Simulation summary

compound & symmetry & case & theory & remark & result & expt. \\
\hline
Cd$_{2}$Rb$_{2}$F$_{4}$BrCl & I4mm & - & MS-PBEl & - & CBM effective mass 0.47 mₑ & - \\
Rh$_{3}$NaB & P6/mmm & using the NaPt$_{3}$B cell parameters & mBEEF & - & calculated electronic band gap 0.00 eV & - \\
LiInO2 & I-42d & - & r2SCAN & - & mean atomic volume 12.8 Å³/atom & - \\
NaO$_{2}$Cl & C2/c & - & PBEsol+D3(BJ) & - & ΔH$_{f}$ -0.78 eV per atom & formation enthalpy = -303.7 kJ/mol (single crystal) \\
Zr$_{2}$S & P6$_{3}$/mmc & -1.5% uniaxial deformation along [0001] & LDA & - & calculated electronic band gap 0.00 eV & - \\
SbNO & Cc & (001)-plane biaxial strain: +0.5% & BEEF-vdW & - & mean atomic volume 20.9 Å³/atom & - \\
Al$_{3}$Cu$_{4}$Ir & P3m1 & - & MS2 & - & calculated electronic band gap 0.00 eV & - \\
NbBaP$_{2}$O$_{8}$ & C2/m & +0.75% uniaxial deformation along [100] & HSE06 & doubtful: a missing or small moment may come from starting with too little spin, or none & density of states N(E) averaged over approximately E$_{F}$ ± 0.4 eV 0.168 states/eV per atom & - \\
GaV$_{2}$C & P6$_{3}$/mmc & +3.6% uniaxial deformation along [11$\bar{2}$0] & LDA & - & density of states N(E) averaged over approximately E$_{F}$ ± 0.2 eV 0.563 states/eV per atom; ΔE vs. the undeformed cell 13.46 meV per atom; σ (uniaxial, tension positive) 10.43 GPa & - \\
Co$_{3}$MnTb$_{2}$Si$_{4}$ & C222 & - & PBEsol & - & density of states N(E) averaged over approximately E$_{F}$ ± 0.4 eV 1.680 states/eV per atom; spin polarization near the Fermi level -55.79 %; highest zone-center phonon frequency of the computed cell 438.1 cm⁻¹; maximum atom-resolved spin moment 5.953 μB; energy relative to the composition-weighted average of TbMn$_{2}$Si$_{2}$ and TbCo$_{2}$Si$_{2}$ in their I4/mmm forms 5.854 meV per atom & - \\
Cd$_{6}$Si$_{2}$N & Fm$\bar{3}$m & - & LDA & doubtful: it includes the strain energy of another functional's geometry & ΔH$_{f}$ 0.43 eV per atom & - \\
Cd3Zn2Te5 & R3m & - & PET-MAD-S 1.6+D3(BJ) (machine-learned potential) & - & stiffness matrix element C44 13.82 GPa; Poisson's ratio (Voigt–Reuss–Hill average) 0.331; isotropic aggregate V$_{P}$ 3.354 km/s; polycrystalline transverse sound velocity 1.687 km/s; Debye temperature from elastic constants 177.7 K & - \\
fcc Cu & - & +1% uniaxial deformation along [001] & r2SCAN & - & basal-plane resistivity scaling figure of merit (ρ$_{0λ}$) 6.583 10⁻¹⁶ Ω m²; ρλ along the c-axis 6.557 10⁻¹⁶ Ω m²; ΔE vs. the undeformed cell 0.146 meV per atom; σ (uniaxial, tension positive) 0.632 GPa & - \\
Sn3GeO8 & P-4m2 & at 5 GPa & HSE06 & - & calculated electronic band gap 3.09 eV & - \\
Cd2HgZnSe4 & Cm & -1.6% biaxial strain in the (001) plane & TPSS & - & calculated minimum direct band gap 0.348 eV & - \\
As$_{2}$SSe$_{2}$ & C2/m & - & r²SCAN+D3(BJ) & - & ΔH$_{f}$ -0.14 eV per atom & - \\